Computed values

r2SCAN+U shifted to the HSE06 gap gives Gd₂W₂O₇ [I4₁/a, No. 88] a n∞ of 2.38, an ion-clamped dielectric constant of 5.68, a n(589 nm) of 2.09, an optical birefringence (λ → ∞) of 0.004, a birefringence value (Δn) at λ = 589 nm of 0.100 and a threshold energy for direct absorption of 1 per micrometer of 1.19 eV.
r2SCAN+rVV10 predicts that C₁₃H₁₃BrO₃S [P1̄, No. 2] has an electron occupation of the 3p subshell per sulfur atom of 4.0, an occupied S 3p band center relative to the valence band maximum of -2.06 eV, an electron occupation of the 4p subshell per bromine atom of 5.0 and an occupied Br 4p band center relative to the valence band maximum of -2.53 eV.
r2SCAN+rVV10 predicts that Rb₂CaHgBr₆ [P2₁/c, No. 14] has a dNN(Hg–Br) of 2.79 Å, a dNN(Ca–Br) of 2.86 Å and a dNN(Rb–Br) of 3.41 Å.
DFT (r2SCAN) predicts that Dy₆Cu₁₆Al₇ [Fm3̄m, No. 225] has a dNN(Cu–Al) of 2.50 Å and a dNN(Dy–Cu) of 2.90 Å.
DFT (r2SCAN) gives FrZnBP₂O₈ [P1̄, No. 2] an electron occupation of the 2p subshell per oxygen atom of 5.1 and an occupied O 2p band center relative to the valence band maximum of -2.86 eV.
DFT (r2SCAN) gives CrPd₃Pt₄ [I4/mmm, No. 139] a density of states at the Fermi energy including spin-orbit interaction of 1.28 per eV per atom.
DFT (r2SCAN) predicts that Ti₆C₂ON₃ [C2/m, No. 12] (remark: metallic, and in good metals electrons carry most of the heat) has a bulk/shear modulus ratio of 1.38, a longitudinal wave velocity of 10.0 km s⁻¹, a shear sound velocity of 6.07 km s⁻¹, a vm of 6.70 km s⁻¹, a ΘD of 934 K and a κ_min of 2.7 W/(m·K).
r2SCAN+rVV10 predicts that Ag₃MgCl₈ [C2/m, No. 12] has a maximum sphere-projected spin moment of 0.36 Bohr magnetons.
DFT (r2SCAN) gives PaNiRh2 [P4/mmm] a mean imaginary part of the interband dielectric function from 800 to 2500 nm of 16.
r2SCAN+rVV10 gives Na2TlSb [Fm-3m] an occupied Sb 5p band center relative to the valence band maximum of -1.10 eV.
hybrid DFT (HSE06) predicts that InAlS3 [P21/m] has a calculated direct gap Eg^dir of 2.81 eV and a calculated Eg^SOC of 2.79 eV.
DFT (r2SCAN) gives Y₄AgIn₃ [P4/mmm, No. 123] a net magnetization of 0.00 μB/atom.
r2SCAN+rVV10 shifted to the HSE06 gap gives Ra₃Zr₂S₇ [I4/mmm, No. 139] a RI at 589 nm (polarization ⊥ c) of 3.10 and a real part of the refractive index for E ∥ c at 589 nm of 2.97.
DFT (r2SCAN) gives BaSr₇Ca₅ [Imm2, No. 44] a Ba 5d contribution to N(EF) in states per eV per Ba atom of 0.70, a Sr 4d contribution to N(EF) in states per eV per Sr atom of 0.87 and a Ca 3d contribution to N(EF) in states per eV per Ca atom of 0.56.
r2SCAN+rVV10 predicts that YSnBi2 [P4/mmm] has an Y 4d contribution to N(EF) in states per eV per Y atom of 0.61, a Sn 5s contribution to N(EF) in states per eV per Sn atom of 0.051, a Sn 5p contribution to N(EF) in states per eV per Sn atom of 0.40, a Bi 6s contribution to N(EF) in states per eV per Bi atom of 0.041 and a Bi 6p contribution to N(EF) in states per eV per Bi atom of 0.37.
r2SCAN+rVV10 gives Rb₂MnZrSe₄ [Fddd, No. 70] an average Bader charge of Rb of 0.83 e, an average Bader charge of Mn of 1.04 e, an average Bader charge of Zr of 1.85 e and an average Bader charge of Se of -1.14 e.
DFT (r2SCAN) gives Ba₃Zn₄Ga₂ [C2/m, No. 12] a Ba 5d contribution to N(EF) in states per eV per Ba atom of 0.95, a Zn 3d contribution to N(EF) in states per eV per Zn atom of 0.012, a Ga 4s contribution to N(EF) in states per eV per Ga atom of 0.030 and a Ga 4p contribution to N(EF) in states per eV per Ga atom of 1.26.
DFT (r2SCAN) gives NdNi2P2 [I4/mmm] a Nd 5d contribution to N(EF) in states per eV per Nd atom of 0.32, a Ni 3d contribution to N(EF) in states per eV per Ni atom of 0.41 and a P 3p contribution to N(EF) in states per eV per P atom of 0.20.
r2SCAN+U gives VPO4 [Pnma] an average Bader charge of V of 2.04 e, an average Bader charge of P of 3.89 e and an average Bader charge of O of -1.48 e.
DFT (r2SCAN) predicts that Ra₂EuUO₆ [P2₁/c, No. 14] has a D(EF) of 1.08 per eV per atom.
r2SCAN+rVV10 shifted to the HSE06 gap predicts that NdBiI₆ [C2, No. 5] has a refractive index at 589 nm normal to the ab plane of 2.44, a b-axis refractive index at 589 nm of 2.49 and a refractive index along the a axis at 589 nm of 2.49.
hybrid DFT (HSE06) gives MgTcF₆ [P3̄1c, No. 163] a calculated direct gap Eg^dir of 4.48 eV.
DFT (r2SCAN) predicts that PtZnSi [Pnma, No. 62] has a principal component of the electric field gradient at the zinc site of 1.91 ×10²¹ V/m², an EFG asymmetry parameter η at the Zn site of 0.74, a magnitude of the Zn quadrupole coupling constant of 5.63 MHz, a Zn NQR frequency ν_NQR (highest line) of 1.55 MHz, a principal component of the electric field gradient at the silicon site of -2.17 ×10²¹ V/m² and an EFG asymmetry parameter η at the Si site of 0.55.
DFT (r2SCAN) gives Sr₂NiCu₃Sn₄ [P4̄m2, No. 115] an average Bader charge of Sr of 1.39 e, an average Bader charge of Ni of -0.46 e, an average Bader charge of Cu of -0.43 e and an average Bader charge of Sn of -0.26 e.
DFT (r2SCAN) predicts that Mg₃Ni₆Si₅ [Pmmn, No. 59] has a mean Mg Bader volume of 5.4 Å^3, a mean Ni Bader volume of 14.3 Å^3 and a mean Si Bader volume of 15.9 Å^3.
DFT (r2SCAN) gives Ti₈NbMo₂ [C2/m, No. 12] a shear modulus G of 29.3 GPa, a Young's modulus of 81.4 GPa, a Poisson's ratio of 0.39, a ρ of 5.97 g cm⁻³, a K of 123 GPa and a Ranganathan–Ostoja-Starzewski anisotropy index of 0.16.
DFT (r2SCAN) predicts that VFe3Al2 [Cmmm] has a maximum sphere-projected spin moment of 1.73 Bohr magnetons.
DFT (r2SCAN) gives Nb₂Ni₃S₈ [Pbam, No. 55] a dNN(Ni–S) of 2.20 Å and a dNN(Nb–S) of 2.41 Å.
hybrid DFT (HSE06) gives Cs2PtP2 [Cmcm] a calculated energy gap of 1.50 eV.
DFT (r2SCAN) gives NbRuSi [Ima2, No. 46] an elastic modulus c44 of 100 GPa, an elastic modulus c55 of 130 GPa and an elastic modulus c66 of 132 GPa.
r2SCAN+rVV10 predicts that NaCdSb [Pnma, No. 62] has a hole mass along the a-axis of 0.27 m₀, an effective mass of holes in the c direction of 0.73 m₀ and a mh* along b of 0.85 m₀.
DFT (r2SCAN) gives CuPu₃S₆ [Cmc2₁, No. 36] a net magnetization of 1.30 μB/atom.